DFT results

According to r²SCAN+U, CuRuO₄ [Pnc2] has a net magnetic moment of 0.00 μB/atom.

According to r²SCAN+rVV10, KZnCrTe3 [P21/m] has a mean electron effective mass of 0.56 m_e.

At the r²SCAN+rVV10 level, C10H4I2 [P21/c] shows a distance to the next valence band of 0.00 eV.

According to HSE06 hybrid DFT, CuZnBr₃ [C2/m] has a calculated least direct gap of 3.01 eV and a calculated band gap with spin-orbit coupling of 2.93 eV.

According to r²SCAN+rVV10, Ag₂Al₂TeSe₃ [C2] has a band centre from the valence band top (filled shells, Te 5p) of -2.28 eV, an electrons per atom (filled shells, Se 4p) of 4.7 and a band centre from the valence band top (filled shells, Se 4p) of -2.96 eV.

At the r2SCAN meta-GGA level, Nb2Ru3Ga [P4/mmm] shows a nearest neighbours (Ru–Ga) of 2.66 Å and a nearest neighbours (Nb–Ru) of 2.69 Å.

At the r2SCAN meta-GGA level, Pd2AuF8 [C2/m] shows an energy above hull of 98 meV/atom, a cohesive energy of 2.96 eV/atom, a density of 5.93 g/cm³ and a formation energy with spin-orbit coupling of -1.270 eV/atom.

According to r2SCAN meta-GGA, BaAuGa2Si [Imm2] has a states at Fermi level with spin-orbit coupling of 0.34 per eV per atom.

According to r²SCAN+rVV10, C14H13NO4S [P-1] has a field gradient Vzz (N) of -9.69 ×10²¹ V/m², a field gradient's asymmetry (N) of 0.31, a quadrupole coupling size (N) of 4.79 MHz, a highest NQR line (N) of 3.96 MHz, a field gradient Vzz (S) of 3.69 ×10²¹ V/m² and a field gradient's asymmetry (S) of 0.22.

At the r²SCAN+rVV10 level, Ga₂SnI₈ [C2/m] shows a mean Bader basin volume (Ga) of 15.4 Å³, a mean Bader basin volume (Sn) of 25.2 Å³ and a mean Bader basin volume (I) of 51.9 Å³.

According to HSE06 hybrid DFT, La₆Ge₃S₁₄ [P3] has a calculated band gap of 1.93 eV.

At the r2SCAN meta-GGA level, TiRh2Pt [P4/mmm] shows a states at Fermi level with spin-orbit coupling of 0.51 per eV per atom and a cohesive energy with spin-orbit coupling of 5.89 eV/atom.

At the r2SCAN meta-GGA level, Hf₃S [Cmcm] shows a volume of 18.8 Å³/atom.

According to r²SCAN+rVV10, C₉H₉N₅O₃ [Cc] has a mean Bader charge (C) of 0.36 e, a mean Bader charge (H) of 0.22 e, a mean Bader charge (O) of -0.74 e and a mean Bader charge (N) of -0.59 e.

At the r2SCAN meta-GGA level, ullmannite (nickel antimonide sulfide) shows an electrons per atom (filled shells, S 3p) of 4.6 and a band centre from the Fermi level (filled shells, S 3p) of -4.51 eV.

At the r2SCAN meta-GGA level, B2 YIr shows a states at Fermi level with spin-orbit coupling of 0.27 per eV per atom and a cohesive energy with spin-orbit coupling of 6.07 eV/atom.